Computed values

Cl3Li2Tl, slab cut parallel to the (010) plane, about 8 Å thick (on the ordered crystal's own axes), with In for the outermost Tl / PBEsol / mean distance to the nearest neighbour: 2.516 Å / height between the outermost atoms: 5.251 Å / distance from a replaced site to the nearest atom of the rest of the film: 3.154 Å
YAu8Al2 (space group C2/m), (110) surface, 12.1 Å film / r2SCAN / mean distance to the nearest neighbour: 2.623 Å / distance between the film's outermost nuclei: 11.24 Å / shortest distance between two atoms: 2.485 Å
full-Heusler AlCo2Mn(110) slab, 6.0 Å film / PBEsol / mean distance to the nearest neighbour: 2.391 Å / distance between the film's outermost nuclei: 4.158 Å / shortest distance between two atoms: 2.349 Å
YbNi2Ge2 (space group I4/mmm), (100) surface, 4.0 Å film / r2SCAN / mean distance to the nearest neighbour: 2.386 Å / distance between the film's outermost nuclei: 2.600 Å / shortest distance between two atoms: 2.303 Å